{"compound": "the gas-phase dissociative ionization e⁻ + RuH(hfac)(CO)2 → Ru(hfac)(CO)2⁺ + H + 2 e⁻", "system": "hfac: hexafluoroacetylacetonato", "method": "PBE0-D3(BJ)//ωB97X-D3(BJ)", "remark": "not checked against measurements", "thermochemical threshold energy at 0 K [eV]": 11.18}
{"compound": "gas-phase dissociative ionization e⁻ + ZrCpF2 → ZrF2 + Cp⁺ + 2 e⁻", "method": "CCSD(T)//ωB97X-D3(BJ)", "remark": "not checked against measurements; a ground state's spin is unsure", "thermochemical threshold energy at 0 K [eV]": 13.16}
{"compound": "gas-phase dissociative ionization e⁻ + SH(NMe2) → SH + NMe2⁺ (rearranged) + 2 e⁻", "method": "CCSD(T)//ωB97X-D3(BJ)", "remark": "not checked against measurements", "thermochemical threshold energy at 0 K [eV]": 8.26}
{"compound": "the gas-phase ion-pair formation e⁻ + Ti(C5Me5)H3 → TiH3⁻ + C5Me5⁺ + e⁻", "method": "ωB97M-V//ωB97X-D3(BJ)", "remark": "not checked against measurements", "thermochemical threshold energy at 0 K [eV]": 9.43}
{"compound": "gas-phase dissociative ionization e⁻ + Si(iBu)F3 → Si(iBu)F2 + F⁺ + 2 e⁻", "method": "CCSD(T)//ωB97X-D3(BJ)", "remark": "not checked against measurements", "thermochemical threshold energy at 0 K [eV]": 24.44}
{"compound": "gas-phase ion-pair formation e⁻ + AlCl2(OPh) → AlCl(OPh)⁺ + Cl⁻ + e⁻", "method": "CCSD(T)//ωB97X-D3(BJ)", "remark": "not checked against measurements", "thermochemical threshold energy at 0 K [eV]": 8.92}
{"compound": "gas-phase dissociative ionization e⁻ + SeMe(OSiMe3) → Se(OSiMe3)⁺ + CH3 + 2 e⁻", "method": "r2SCAN-D4//ωB97X-D3(BJ)", "remark": "not checked against measurements", "thermochemical threshold energy at 0 K [eV]": 10.29}
{"compound": "gas-phase dissociative electron attachment e⁻ + TeCl(OSiMe3) → TeCl + OSiMe3⁻", "method": "CCSD(T)//ωB97X-D3(BJ)", "remark": "not checked against measurements", "thermochemical threshold energy at 0 K [eV]": -0.10}
{"compound": "gas-phase dissociative electron attachment e⁻ + W(O)Et4 → W(O)Et3⁻ + C2H5", "method": "B2GP-PLYP-D3(BJ)//ωB97X-D3(BJ)", "remark": "not checked against measurements", "thermochemical threshold energy at 0 K [eV]": 1.20}
{"compound": "electron-impact appearance of WOCl4⁺ from gaseous WOCl4(py), with neutral py and 2 e⁻ as co-products", "system": "py: pyridine", "method": "PBE0-D3(BJ)//ωB97X-D3(BJ)", "remark": "not checked against measurements", "thermochemical threshold energy at 0 K [eV]": 11.25}
{"compound": "gas-phase dissociative electron attachment e⁻ + WOCl4(thf) → WCl4(thf)⁻ + O", "system": "thf: tetrahydrofuran", "method": "B2GP-PLYP-D3(BJ)//ωB97X-D3(BJ)", "remark": "not checked against measurements", "thermochemical threshold energy at 0 K [eV]": 4.50}
{"compound": "gas-phase dissociative electron attachment e⁻ + TePhCl → TePh⁻ + Cl", "method": "CCSD(T)//ωB97X-D3(BJ)", "remark": "not checked against measurements", "thermochemical threshold energy at 0 K [eV]": 0.45}
{"compound": "gas-phase ion-pair formation e⁻ + Zr(MeCp)(OMe) → Zr(OMe)⁺ + MeCp⁻ + e⁻", "method": "CCSD(T)//ωB97X-D3(BJ)", "remark": "not checked against measurements", "thermochemical threshold energy at 0 K [eV]": 8.89}
{"compound": "gas-phase dissociative ionization e⁻ + SiF3(iPr-amd) → SiF2(iPr-amd)⁺ + F + 2 e⁻", "system": "iPr-amd: N,N'-diisopropylacetamidinato", "method": "PBE0-D3(BJ)//ωB97X-D3(BJ)", "remark": "not checked against measurements", "thermochemical threshold energy at 0 K [eV]": 11.26}
{"compound": "gas-phase ion-pair production with cation rearrangement (e⁻ + GeCl3(NiPr2) → GeCl3⁻ + NiPr2⁺ + e⁻)", "method": "PBE0-D3(BJ)//ωB97X-D3(BJ)", "remark": "not checked against measurements", "thermochemical threshold energy at 0 K [eV]": 3.78}
{"compound": "gas-phase dissociative ionization e⁻ + TeCl(OtBu) → Te(OtBu)⁺ + Cl + 2 e⁻", "method": "PBE0-D3(BJ)//ωB97X-D3(BJ)", "remark": "not checked against measurements", "thermochemical threshold energy at 0 K [eV]": 10.65}
{"compound": "Mg(OH)(acac) + e⁻ → Mg(OH)⁻ + acac (gas-phase DEA)", "system": "acac: acetylacetonato", "method": "PBE0-D3(BJ)//ωB97X-D3(BJ)", "remark": "not checked against measurements", "thermochemical threshold energy at 0 K [eV]": 3.90}
{"compound": "gas-phase dissociative electron attachment e⁻ + VEt3(OH) → VEt2(OH)⁻ (rearranged) + C2H5", "method": "ωB97M-V//ωB97X-D3(BJ)", "remark": "not checked against measurements", "thermochemical threshold energy at 0 K [eV]": 1.05}
{"compound": "gas-phase dissociative ionization e⁻ + Me2NNH2 → NMe2⁺ (rearranged) + NH2 + 2 e⁻", "system": "parent molecule: 1,1-dimethylhydrazine", "method": "PBE0-D3(BJ)//ωB97X-D3(BJ)", "thermochemical threshold energy at 0 K [eV]": 8.37}
{"compound": "gas-phase dissociative ionization e⁻ + SnH(OMe)3 → SnH(OMe)2⁺ + OCH3 + 2 e⁻", "method": "CCSD(T)//ωB97X-D3(BJ)", "remark": "not checked against measurements", "thermochemical threshold energy at 0 K [eV]": 10.72}
{"compound": "gas-phase dissociative ionization e⁻ + GeH(NMe2)2 → GeH(NMe2)⁺ + NMe2 + 2 e⁻", "method": "CCSD(T)//ωB97X-D3(BJ)", "remark": "not checked against measurements", "thermochemical threshold energy at 0 K [eV]": 9.62}
{"compound": "the gas-phase ion-pair formation e⁻ + Mn(OH)(acac) → Mn(acac)⁺ + OH⁻ + e⁻", "system": "acac: acetylacetonato", "method": "ωB97M-V//ωB97X-D3(BJ)", "remark": "not checked against measurements", "thermochemical threshold energy at 0 K [eV]": 8.85}
{"compound": "the gas-phase dissociative ionization e⁻ + Ti(SiH3)(NMe2)3 → Ti(SiH3)(NMe2)2 + NMe2⁺ (rearranged) + 2 e⁻", "method": "B2GP-PLYP-D3(BJ)//ωB97X-D3(BJ)", "remark": "not checked against measurements", "thermochemical threshold energy at 0 K [eV]": 9.62}
{"compound": "the gas-phase dissociative ionization e⁻ + WCl5(NH2) → WCl4(NH2) + Cl⁺ + 2 e⁻", "method": "CCSD(T)//ωB97X-D3(BJ)", "remark": "not checked against measurements; some of this molecule's thresholds have a large triples correction", "thermochemical threshold energy at 0 K [eV]": 14.83}
{"compound": "gas-phase dissociative ionization e⁻ + InCl2(iPr-amd) → InCl(iPr-amd)⁺ + Cl + 2 e⁻", "system": "iPr-amd: N,N'-diisopropylacetamidinato", "method": "ωB97M-V//ωB97X-D3(BJ)", "remark": "not checked against measurements", "thermochemical threshold energy at 0 K [eV]": 10.32}
{"compound": "the gas-phase dissociative ionization e⁻ + TeMe(NEt2) → Te(NEt2) + CH3⁺ + 2 e⁻", "method": "ωB97M-V//ωB97X-D3(BJ)", "remark": "not checked against measurements", "thermochemical threshold energy at 0 K [eV]": 11.80}
{"compound": "gas-phase ion-pair formation e⁻ + InCl2(iPr-amd) → InCl(iPr-amd)⁺ + Cl⁻ + e⁻", "system": "iPr-amd: N,N'-diisopropylacetamidinato", "method": "ωB97M-V//ωB97X-D3(BJ)", "remark": "not checked against measurements", "thermochemical threshold energy at 0 K [eV]": 6.73}
{"compound": "gas-phase dissociative ionization e⁻ + PtCl2(tmeda) → PtCl(tmeda)⁺ + Cl + 2 e⁻", "system": "tmeda: tetramethylethylenediamine", "method": "B2GP-PLYP-D3(BJ)//ωB97X-D3(BJ)", "remark": "not checked against measurements", "thermochemical threshold energy at 0 K [eV]": 9.89}
{"compound": "gas-phase ion-pair formation e⁻ + P(NMe2) → P⁻ + NMe2⁺ (rearranged) + e⁻", "method": "PBE0-D3(BJ)//ωB97X-D3(BJ)", "remark": "not checked against measurements", "thermochemical threshold energy at 0 K [eV]": 7.93}
{"compound": "gas-phase dissociative electron attachment e⁻ + ZrF4(NCMe) → ZrF3(NCMe)⁻ + F", "system": "NCMe: acetonitrile", "method": "r2SCAN-D4//ωB97X-D3(BJ)", "remark": "not checked against measurements", "thermochemical threshold energy at 0 K [eV]": 4.18}
{"compound": "gas-phase dissociative electron attachment e⁻ + Mo(NtBu)Br → MoBr + NtBu⁻", "method": "CCSD(T)//ωB97X-D3(BJ)", "remark": "not checked against measurements; some of this molecule's thresholds have a large triples correction", "thermochemical threshold energy at 0 K [eV]": 4.61}
{"compound": "gas-phase dissociative ionization e⁻ + CuCp(PH3) → Cu(PH3)⁺ + Cp + 2 e⁻", "method": "CCSD(T)//ωB97X-D3(BJ)", "remark": "not checked against measurements", "thermochemical threshold energy at 0 K [eV]": 9.84}